Task: estimate the r²SCAN+rVV10 result for the reconstructed clean β-Ga2O3(010) surface after replacement of 10.2 O atoms per nm² with 2 F each (periodic surface cell, 1.37 nm² in area) (remark: a rebuilt layer, which a real surface needn't reach; from a provisional projection).
Answer: mean ICOHP of the intact Ga–O back bonds before modification, for surface Ga bonded to 4 F of the added atoms -4.60 eV and back-bond strength as mean ICOHP after modification, intact Ga–O bonds of surface Ga bonded to 4 added F -4.90 eV

Q: What does r²SCAN+rVV10 give for a rutile-type TiO2(110) slab with 5.2 HF per nm² adsorbed on its originally bare surface (periodic surface cell, 1.15 nm² in area) (remark: a rebuilt layer, which a real surface needn't reach; from a provisional projection; sensitive to the slab's thickness)?
A: The mean ICOHP of the intact Ti–O back bonds before modification, for surface Ti bonded to 1 F of the added atoms is -4.09 eV and the back-bond strength as mean ICOHP after modification, intact Ti–O bonds of surface Ti bonded to 1 added F is -4.25 eV.

Q: What does r²SCAN+rVV10 give for initially bare amorphous InGaZnO4, after adsorbing 7.7 HCl per nm² (1.16 nm² cell) (remark: a rebuilt layer, which a real surface needn't reach; from a provisional projection; one patch of a glass that a learned potential made)?
A: The mean ICOHP of the intact In–O back bonds before modification, for surface In bonded to 1 Cl of the added atoms is -4.31 eV and the back-bond strength as mean ICOHP after modification, intact In–O bonds of surface In bonded to 1 added Cl is -3.72 eV.

Q: What does r²SCAN+rVV10 give for S-substituted monoclinic HfO2(-111) (6.9 O/nm² replaced, initially bare surface) (periodic surface cell, 1.31 nm² in area) (remark: a rebuilt layer, which a real surface needn't reach; from a provisional projection)?
A: The mean ICOHP of the intact Hf–O back bonds before modification, for surface Hf bonded to 1 S of the added atoms is -4.48 eV and the back-bond strength as mean ICOHP after modification, intact Hf–O bonds of surface Hf bonded to 1 added S is -4.67 eV.

Q: What does r²SCAN+rVV10 give for the pristine monoclinic ZrO2(-111) slab after swapping 0.8 O atoms per nm² for 2 F atoms each (periodic surface cell, 1.33 nm² in area) (remark: from a provisional projection)?
A: The mean ICOHP of the intact Zr–O back bonds before modification, for surface Zr bonded to 1 F of the added atoms is -3.96 eV and the back-bond strength as mean ICOHP after modification, intact Zr–O bonds of surface Zr bonded to 1 added F is -4.10 eV.

Task: estimate the r²SCAN+rVV10 result for amorphous SiO2 with free OH (rearranged, 5.5 HCl adsorbed per nm²) (periodic surface cell, 1.45 nm² in area) (remark: a rebuilt layer, which a real surface needn't reach; from a provisional projection; one patch of a glass that a learned potential made).
Answer: mean ICOHP of the intact Si–O back bonds before modification, for surface Si bonded to 1 Cl of the added atoms -8.73 eV and back-bond strength as mean ICOHP after modification, intact Si–O bonds of surface Si bonded to 1 added Cl -8.82 eV

Q: What does r²SCAN+rVV10 give for initially bare bixbyite Y2O3(111), after adsorbing 0.5 HCl per nm² (1.94 nm² cell) (remark: from a provisional projection)?
A: The mean ICOHP of the intact Y–O back bonds before modification, for surface Y bonded to 1 Cl of the added atoms is -4.04 eV and the back-bond strength as mean ICOHP after modification, intact Y–O bonds of surface Y bonded to 1 added Cl is -3.73 eV.

Task: estimate the r²SCAN+rVV10 result for initially clean rutile SnO2(110) with 2.3 O atoms per nm² each replaced by 2 Cl atoms (periodic surface cell, 1.29 nm² in area) (remark: from a provisional projection; sensitive to the slab's thickness).
Answer: mean ICOHP of the intact Sn–O back bonds before modification, for surface Sn bonded to 1 Cl of the added atoms -4.54 eV and back-bond strength as mean ICOHP after modification, intact Sn–O bonds of surface Sn bonded to 1 added Cl -4.60 eV